A C atom (bonded to 2 H, C and Ga; one of 3 alike) of intact adsorbed GaEt3 on Si(100)-(2×1) with one NH<sub>2</sub> and one H coadsorbed on each dimer in a non-alternating arrangement along the row (coverage 0.85 per nm²) was studied in PBEsol ΔSCF on r²SCAN+rVV10 geometries (remark: its lab check passed, but had no case like this), where its C 1s core-level binding energy (CLBE, from the surface's pre-adsorption vacuum level, aligned to one measured peak) equals 287.53 eV.
Within rev-vdW-DF2, the band of the bend of OH bonded to two Hf (the highest in wavenumber of 5 such; 3 modes per cell) at the reacting site before the step O-H* + HfCl4 → O-HfCl3* + HCl on hydroxylated (001) surface of monoclinic HfO<sub>2</sub> with 7.6 bridging OH groups per nm² (1.1 nm² cell) (remark: such values missed their lab check in r2SCAN+rVV10) is found to have an intensity-weighted centroid of the harmonic frequencies of 1105 cm-1.